Calculated properties

When a complex of a Ca-on-Al substitution and a Ge-on-Al substitution in 2H-AlN (charge +1, spin 1/2, about C1 symmetry, nucleus: Al with 4 N at 1.86 to 1.94 Å, 1.94 Å from the atom with the most spin) is calculated with DFT-HSE06, the ²⁷Al nuclear quadrupole coupling constant (NQCC) is 9.54 MHz, the asymmetry parameter η is 0.32, the spin-up minus spin-down electron count in the atom's Voronoi cell is -0.001 electrons, the PAW-sphere s spin population of the atom is -0.002 electrons, the p-orbital spin population in the atom's PAW sphere is -0.005 electrons and the integrated d spin density inside the atomic PAW sphere is 0.003 electrons.